Simulation summary

Calculations on an O atom (bonded to 1 In, 1 Ga and 1 Zn; 3.76 Å from the defect) at an O vacancy (charge 0; the missing O was bonded to 2 In and 2 Zn; nearest metals In at 1.5 Å, Zn at 2.3 Å, In at 2.3 Å, Zn at 3.3 Å and Ga at 3.4 Å) in low-density a-InGaZnO$_{4}$ model with ρ = 5.24 g·cm⁻³ with HSE06 on r²SCAN geometries (remark: such values missed their lab check; a learned potential made the glass) yield a ¹⁷O quadrupolar coupling constant C_Q of 4.89 MHz.